DFT results

We ran r²SCAN on WBe22 (space group Fd-3m) and found that its color coordinate L* is 81, its CIE 1976 a* coordinate is -2, its b* (CIELAB color) is 7 and its metric chroma C*_ab is 8.
When the Ti-Pt-Al compound TiPt2Al2 (space group Pmmn) is calculated with r²SCAN, the color coordinate L* is 76, the CIE 1976 a* coordinate is -3, the b* (CIELAB color) is 5 and the metric chroma C*_ab is 6.
When zirconium bismuth nitride (Zr5Bi3N) (space group P63/mcm) is calculated with r²SCAN, the color coordinate L* is 77, the CIE 1976 a* coordinate is 0.00, the b* (CIELAB color) is 3 and the metric chroma C*_ab is 3.
When barium magnesium silver arsenide (BaMgAgAs2) (space group I-4m2) is calculated with r²SCAN, the color coordinate L* is 64, the CIE 1976 a* coordinate is -2, the b* (CIELAB color) is -2 and the metric chroma C*_ab is 3.
When the Np-Fe-Rh compound NpFeRh2 (space group P4/mmm) is calculated with r²SCAN, the color coordinate L* is 78, the CIE 1976 a* coordinate is -2, the b* (CIELAB color) is 4 and the metric chroma C*_ab is 4.
We ran r²SCAN on Zn3Al (space group P4/mmm) and found that its color coordinate L* is 91, its CIE 1976 a* coordinate is 4, its b* (CIELAB color) is -2 and its metric chroma C*_ab is 5.
When platinum aluminum boride (Pt6Al2B) (space group Fm-3m) is calculated with r²SCAN, the color coordinate L* is 84, the CIE 1976 a* coordinate is -3, the b* (CIELAB color) is 5 and the metric chroma C*_ab is 6.
When ordered ZrGe0.5Si0.5Te (space group P-4m2) is calculated with r2SCAN+rVV10, the color coordinate L* is 70, the CIE 1976 a* coordinate is -2, the b* (CIELAB color) is -3 and the metric chroma C*_ab is 4.
We ran r²SCAN on the Pd-Ag-Au-Al compound PdAgAuAl (space group P4mm) and found that its color coordinate L* is 87, its CIE 1976 a* coordinate is 3, its b* (CIELAB color) is 13 and its metric chroma C*_ab is 13.
We ran r²SCAN on strontium palladium silicide (Sr2Pd3Si5) (space group Ibam) and found that its color coordinate L* is 76, its CIE 1976 a* coordinate is 2, its b* (CIELAB color) is 9 and its metric chroma C*_ab is 9.
We ran r²SCAN on Mg5Ga2 (space group Ibam) and found that its color coordinate L* is 90, its CIE 1976 a* coordinate is 1, its b* (CIELAB color) is -1 and its metric chroma C*_ab is 2.
When the Y-Ni-Ag compound Y2Ni2Ag (space group Cmmm) is calculated with r²SCAN, the color coordinate L* is 80, the CIE 1976 a* coordinate is -1, the b* (CIELAB color) is 5 and the metric chroma C*_ab is 5.
We ran r2SCAN+rVV10 on barium palladium bismuth antimonide (Ba3Pd4Bi2Sb2) (space group P-3m1) and found that its color coordinate L* is 72, its CIE 1976 a* coordinate is 0.00, its b* (CIELAB color) is 7 and its metric chroma C*_ab is 7.
When Mn4Fe2Ga3 (space group P-3m1) is calculated with r²SCAN, the color coordinate L* is 76, the CIE 1976 a* coordinate is 1, the b* (CIELAB color) is 3 and the metric chroma C*_ab is 3.
When the Zr-Pd-Pt-Al compound Zr2PdPtAl2 (space group P-6m2) is calculated with r²SCAN, the color coordinate L* is 77, the CIE 1976 a* coordinate is 4, the b* (CIELAB color) is -3 and the metric chroma C*_ab is 5.
When Hf3Mo2Ag (space group P4/mmm) is calculated with r²SCAN, the color coordinate L* is 72, the CIE 1976 a* coordinate is 6, the b* (CIELAB color) is -2 and the metric chroma C*_ab is 6.
We ran r²SCAN on ordered Ta0.5Nb0.5Mn (space group P4/mmm) and found that its color coordinate L* is 83, its CIE 1976 a* coordinate is -1, its b* (CIELAB color) is 0.00 and its metric chroma C*_ab is 1.
When multilayer Ti3C2 MXene is calculated with r²SCAN, the color coordinate L* is 74, the CIE 1976 a* coordinate is 5, the b* (CIELAB color) is 4 and the metric chroma C*_ab is 6.
We ran r²SCAN on titanium palladium phosphide (Ti2Pd8P) (space group Immm) and found that its color coordinate L* is 81, its CIE 1976 a* coordinate is -1, its b* (CIELAB color) is 2 and its metric chroma C*_ab is 2.
When the Hf-Zr-Rh compound HfZr2Rh (space group P4/mmm) is calculated with r²SCAN, the color coordinate L* is 82, the CIE 1976 a* coordinate is -3, the b* (CIELAB color) is 9 and the metric chroma C*_ab is 10.
We ran r²SCAN on Ba2PdIn4Ga3 (space group P-4m2) and found that its color coordinate L* is 82, its CIE 1976 a* coordinate is 1, its b* (CIELAB color) is 1 and its metric chroma C*_ab is 1.
We ran r²SCAN on LaBi2O4Te (space group P4/mmm) and found that its color coordinate L* is 46, its CIE 1976 a* coordinate is -2, its b* (CIELAB color) is -14 and its metric chroma C*_ab is 14.
We ran r²SCAN on calcium tantalum germanide (CaTaGe3) (space group P63/mmc) and found that its color coordinate L* is 76, its CIE 1976 a* coordinate is 3, its b* (CIELAB color) is 1 and its metric chroma C*_ab is 3.
When La3Ir2B2N3 (space group I4/mmm) is calculated with r²SCAN, the color coordinate L* is 66, the CIE 1976 a* coordinate is 2, the b* (CIELAB color) is 0.00 and the metric chroma C*_ab is 2.
We ran r²SCAN on yttrium magnesium platinum germanide (Y2MgPt3Ge4) (space group P-4m2) and found that its color coordinate L* is 73, its CIE 1976 a* coordinate is -1, its b* (CIELAB color) is 1 and its metric chroma C*_ab is 2.
We ran r²SCAN on barium copper phosphide (BaCu8P4) (space group I4/m) and found that its color coordinate L* is 69, its CIE 1976 a* coordinate is -1, its b* (CIELAB color) is -3 and its metric chroma C*_ab is 3.
We ran r²SCAN on Nb5W2 (space group I4/mmm) and found that its color coordinate L* is 81, its CIE 1976 a* coordinate is 1, its b* (CIELAB color) is 1 and its metric chroma C*_ab is 1.
When the La-Zn compound LaZn3 (space group R-3m) is calculated with r²SCAN, the color coordinate L* is 84, the CIE 1976 a* coordinate is -1, the b* (CIELAB color) is -1 and the metric chroma C*_ab is 1.
We ran r²SCAN on the Pd-Pt compound Pd7Pt5 (space group C2/m) and found that its color coordinate L* is 90, its CIE 1976 a* coordinate is 0.00, its b* (CIELAB color) is 5 and its metric chroma C*_ab is 5.
We ran r²SCAN on the Cu-Zn compound Cu4Zn (space group C2/m) and found that its color coordinate L* is 88, its CIE 1976 a* coordinate is 5, its b* (CIELAB color) is 15 and its metric chroma C*_ab is 16.
We ran r²SCAN on Ba2LaTeO6 (space group I4/m) and found that its color coordinate L* is 43, its CIE 1976 a* coordinate is 0.00, its b* (CIELAB color) is -8 and its metric chroma C*_ab is 8.
When ScCuAl4 (space group Cmcm) is calculated with r²SCAN, the color coordinate L* is 83, the CIE 1976 a* coordinate is -1, the b* (CIELAB color) is -2 and the metric chroma C*_ab is 2.